Compound, Symmetry, Case, Method, Remark, Result, observed
Au2Nb, P6/mmm, "(11-20)-oriented surface, 9.2 Å thick", DFT-HSE06, -, calculated energy band gap 0.00 eV, -
UHfN2, P4/mmm, -, DFT (LDA), -, B0 281 GPa, -
CaYIr2Ga, C2, "neutral Ga vacancy, 35-atom cell, from the pure elements", PET-OMat-S (machine-learned potential), -, formation enthalpy 2.78 eV, -
Sn5Ge2Si3, Imm2, "neutral Ge vacancy (site 2 of 2), 30-atom cell, from the pure elements", PET-OMat-S (machine-learned potential), -, formation enthalpy 1.61 eV, -
LiKO, Cmce, "(001)-oriented surface, 12.8 Å thick", r²SCAN+D4, -, ionization potential (IP) 4.31 eV, -
Ni3PdPtFe5, Amm2, "(010)-oriented surface, 3.6 Å thick", DFT-r2SCAN, doubtful: it includes the strain energy of another functional's geometry, surface energy σ 2.24 J/m^2, -
Y2CS, R-3m, "N replacing C (NC), site fraction 1/7", DFT-r2SCAN, -, lattice parameter a 3.705 Å; c-axis length 18.99 Å; mean distance between the dopant and its 6 nearest neighbours 2.524 Å; relative change in mean atomic volume -1.170 %, -
Ni5Pd4CoFe, Cm, -, DFT-r2SCAN, -, cell volume per atom 12.4 A^3/atom, -
Mg5Zn2In, Fmmm, "neutral Mg interstitial, 32-atom cell, from the pure elements", DFT-HSE06, doubtful: it includes the strain energy of another functional's geometry, formation enthalpy 0.82 eV, -
YAgIn, P-62m, -, MGGAC, -, mean density of states in a window of roughly ±0.4 eV centred on EF 0.462 states/eV per atom, -
YScCu, I4mm, "(110) surface, 9.4 Å film", PET-OMat-S (machine-learned potential), -, surface energy σ 0.88 J/m^2, -
15R-ZnS, R3m, -, DFT-r2SCAN, -, lattice parameter a 3.806 Å; c-axis length 46.80 Å, "a = 3.82, c = 46.8 Å (15R, hexagonal axes)"